First-principles data

- Mo(110), with half a layer of O in threefold hollows (2×1), F atom (bonded to 3 Mo of the surface; one of 2 alike) of reacted ClF3 (split into Cl (on Mo) and 3 × F (on Mo)), coverage 0.89 per nm²: r2SCAN ΔSCF on r2SCAN+rVV10 geometries (remark: its lab check passed, but had no case like this; other products may be lower) core-level F 1s binding energy (from the Fermi level, calibrated to one measured line) 684.52 eV